First-principles data

* interstitial H near the interface of amorphous Al2O3 on monolayer WSe2, 0.4 Å into the monolayer WSe2 from interface 2, bonded to 1 O at charge +1, bonded to 1 Al at charge -1, Fermi level at the VBM of monolayer WSe2, against H2 molecules: HSE06+D3(BJ) (remark: one site in one model; its depth differs with its charge; not checked against measurements) formation energy (charge -1) 2.36 eV
* atomic H adsorbed on Mo(321) precovered with 5.4 I per nm², 1.11 nm² cell: r²SCAN+rVV10//rev-vdW-DF2 (remark: the same calculation in rev-vdW-DF2 missed its lab check on clean surfaces) formation energy (against H2(g)) -0.65 eV, change in adsorption energy from the clean surface (positive if weaker) 0.25 eV
* additional O adatom on Ir(211) already carrying 9.1 O atoms/nm², 1.09 nm² cell: optB88-vdW//rev-vdW-DF2 (remark: the same calculation in rev-vdW-DF2 missed its lab check on clean surfaces; the layer rearranges into a higher form than its reference, and a lower one may exist; the layer has a lower arrangement that the search missed; the search may have missed a lower arrangement of the layer) formation energy (against H2O(g) and H2(g)) 1.20 eV, change in adsorption energy from the clean surface (positive if weaker) 1.45 eV
* missing oxygen atom in amorphous In-Si oxide with an In-to-Si atomic ratio of 14:1, mean over 3 sites with 2 In + 1 Si around the O site, Fermi level at the conduction band minimum, against ½O2: HSE06 hybrid DFT (remark: a learned potential made the glass; not checked against measurements; some of its traps are shallow in r2SCAN, and may ionise in a larger cell) formation energy (charge 0) 4.67 eV